{"formula": "Na3Cd2SbO6", "sg": "C2/m", "xc": "r2SCAN", "phonon free energy F_ph(50 K) [meV per atom]": 55, "phonon free energy F_ph(100 K) [meV per atom]": 53, "phonon free energy F_ph(200 K) [meV per atom]": 42, "phonon free energy F_ph(298 K) [meV per atom]": 23, "phonon free energy F_ph(600 K) [meV per atom]": -75, "phonon free energy F_ph(1000 K) [meV per atom]": -262}
{"formula": "cubic FeGeMnTa", "sg": "F-43m, No. 216", "xc": "r2SCAN", "phonon free energy F_ph(50 K) [meV per atom]": 41, "phonon free energy F_ph(100 K) [meV per atom]": 39, "phonon free energy F_ph(200 K) [meV per atom]": 26, "phonon free energy F_ph(298 K) [meV per atom]": 4, "phonon free energy F_ph(600 K) [meV per atom]": -106, "phonon free energy F_ph(1000 K) [meV per atom]": -312}
{"formula": "orthorhombic CdCu2Nd2", "sg": "Cmmm, No. 65", "xc": "r2SCAN", "phonon free energy F_ph(50 K) [meV per atom]": 17, "phonon free energy F_ph(100 K) [meV per atom]": 10, "phonon free energy F_ph(200 K) [meV per atom]": -20, "phonon free energy F_ph(298 K) [meV per atom]": -62, "phonon free energy F_ph(600 K) [meV per atom]": -234, "phonon free energy F_ph(1000 K) [meV per atom]": -523}
{"formula": "Cr(SeO3)F", "sg": "P-1", "xc": "r²SCAN+U", "phonon free energy F_ph(50 K) [meV per atom]": 69, "phonon free energy F_ph(100 K) [meV per atom]": 68, "phonon free energy F_ph(200 K) [meV per atom]": 59, "phonon free energy F_ph(298 K) [meV per atom]": 43, "phonon free energy F_ph(600 K) [meV per atom]": -41, "phonon free energy F_ph(1000 K) [meV per atom]": -208}
{"formula": "trigonal CdTe2Zn", "sg": "P3m1, No. 156", "xc": "r²SCAN+rVV10", "phonon free energy F_ph(50 K) [meV per atom]": 19, "phonon free energy F_ph(100 K) [meV per atom]": 12, "phonon free energy F_ph(200 K) [meV per atom]": -17, "phonon free energy F_ph(298 K) [meV per atom]": -58, "phonon free energy F_ph(600 K) [meV per atom]": -227, "phonon free energy F_ph(1000 K) [meV per atom]": -511}
{"formula": "trigonal MnO6PtSr", "sg": "P312, No. 149", "xc": "r2SCAN", "phonon free energy F_ph(50 K) [meV per atom]": 67, "phonon free energy F_ph(100 K) [meV per atom]": 65, "phonon free energy F_ph(200 K) [meV per atom]": 56, "phonon free energy F_ph(298 K) [meV per atom]": 39, "phonon free energy F_ph(600 K) [meV per atom]": -48, "phonon free energy F_ph(1000 K) [meV per atom]": -219}
{"formula": "orthorhombic GaO7SbY2", "sg": "Imma, No. 74", "xc": "r2SCAN", "phonon free energy F_ph(50 K) [meV per atom]": 67, "phonon free energy F_ph(100 K) [meV per atom]": 66, "phonon free energy F_ph(200 K) [meV per atom]": 57, "phonon free energy F_ph(298 K) [meV per atom]": 42, "phonon free energy F_ph(600 K) [meV per atom]": -43, "phonon free energy F_ph(1000 K) [meV per atom]": -210}
{"formula": "KScSeS", "sg": "R3m", "xc": "r2SCAN", "phonon free energy F_ph(50 K) [meV per atom]": 31, "phonon free energy F_ph(100 K) [meV per atom]": 28, "phonon free energy F_ph(200 K) [meV per atom]": 10, "phonon free energy F_ph(298 K) [meV per atom]": -19, "phonon free energy F_ph(600 K) [meV per atom]": -150, "phonon free energy F_ph(1000 K) [meV per atom]": -383}
{"formula": "BaSe2", "sg": "C2/c", "xc": "r²SCAN+rVV10", "phonon free energy F_ph(50 K) [meV per atom]": 18, "phonon free energy F_ph(100 K) [meV per atom]": 11, "phonon free energy F_ph(200 K) [meV per atom]": -19, "phonon free energy F_ph(298 K) [meV per atom]": -60, "phonon free energy F_ph(600 K) [meV per atom]": -231, "phonon free energy F_ph(1000 K) [meV per atom]": -518}
{"formula": "orthorhombic La2O5Sr2", "sg": "Cmce, No. 64", "xc": "r2SCAN", "phonon free energy F_ph(50 K) [meV per atom]": 43, "phonon free energy F_ph(100 K) [meV per atom]": 40, "phonon free energy F_ph(200 K) [meV per atom]": 26, "phonon free energy F_ph(298 K) [meV per atom]": 2, "phonon free energy F_ph(600 K) [meV per atom]": -113, "phonon free energy F_ph(1000 K) [meV per atom]": -324}
{"formula": "rhombohedral InO8Rh3Sr2", "sg": "R3m, No. 160", "xc": "r2SCAN", "phonon free energy F_ph(50 K) [meV per atom]": 63, "phonon free energy F_ph(100 K) [meV per atom]": 61, "phonon free energy F_ph(200 K) [meV per atom]": 51, "phonon free energy F_ph(298 K) [meV per atom]": 34, "phonon free energy F_ph(600 K) [meV per atom]": -56, "phonon free energy F_ph(1000 K) [meV per atom]": -231}
{"formula": "double perovskite La2MnO6Ti", "xc": "r²SCAN+U", "phonon free energy F_ph(50 K) [meV per atom]": 56, "phonon free energy F_ph(100 K) [meV per atom]": 54, "phonon free energy F_ph(200 K) [meV per atom]": 43, "phonon free energy F_ph(298 K) [meV per atom]": 24, "phonon free energy F_ph(600 K) [meV per atom]": -73, "phonon free energy F_ph(1000 K) [meV per atom]": -258}
{"formula": "rhombohedral BiCa2InO6", "sg": "R-3, No. 148", "xc": "r2SCAN", "phonon free energy F_ph(50 K) [meV per atom]": 56, "phonon free energy F_ph(100 K) [meV per atom]": 54, "phonon free energy F_ph(200 K) [meV per atom]": 42, "phonon free energy F_ph(298 K) [meV per atom]": 23, "phonon free energy F_ph(600 K) [meV per atom]": -76, "phonon free energy F_ph(1000 K) [meV per atom]": -264}
{"formula": "monoclinic Mn2SSe3", "sg": "Pm, No. 6", "xc": "r²SCAN+rVV10", "phonon free energy F_ph(50 K) [meV per atom]": 34, "phonon free energy F_ph(100 K) [meV per atom]": 31, "phonon free energy F_ph(200 K) [meV per atom]": 13, "phonon free energy F_ph(298 K) [meV per atom]": -15, "phonon free energy F_ph(600 K) [meV per atom]": -142, "phonon free energy F_ph(1000 K) [meV per atom]": -371}
{"formula": "rhombohedral Co2NiV", "sg": "R-3m, No. 166", "xc": "r2SCAN", "phonon free energy F_ph(50 K) [meV per atom]": 41, "phonon free energy F_ph(100 K) [meV per atom]": 40, "phonon free energy F_ph(200 K) [meV per atom]": 28, "phonon free energy F_ph(298 K) [meV per atom]": 6, "phonon free energy F_ph(600 K) [meV per atom]": -102, "phonon free energy F_ph(1000 K) [meV per atom]": -304}
{"formula": "Zr3GeO", "sg": "Cmcm", "xc": "r2SCAN", "phonon free energy F_ph(50 K) [meV per atom]": 40, "phonon free energy F_ph(100 K) [meV per atom]": 38, "phonon free energy F_ph(200 K) [meV per atom]": 24, "phonon free energy F_ph(298 K) [meV per atom]": 1, "phonon free energy F_ph(600 K) [meV per atom]": -113, "phonon free energy F_ph(1000 K) [meV per atom]": -323}